First-principles data

HSE06 run on hexagonal F6K2Th (space group P-62m) finished: theoretical widest gap near the Fermi level = 8.918 eV, theoretical gap between filled and empty levels = 8.918 eV
r2SCAN run on orthorhombic Pt3Sb2 (space group Ibam), (110) face, 22.3 Å thick finished: mean distance to the nearest neighbour = 2.602 Å, distance between the film's outermost nuclei = 21.45 Å, shortest distance between two atoms = 2.553 Å
r²SCAN+D3(BJ)-ATM run on rhombohedral Cl2HLa (space group R3m), neutral V_Cl (site 1 of 2), 28-atom simulation cell finished: net spin moment of the cell = 1 μB, largest spin moment on one atom = 0.065 μB
PBEsol run on trigonal Al8LaMg3 (space group P3), neutral Mg_Al (site 2 of 4), relative to the pure elements, supercell of 36 atoms finished: formation energy = 0.41 eV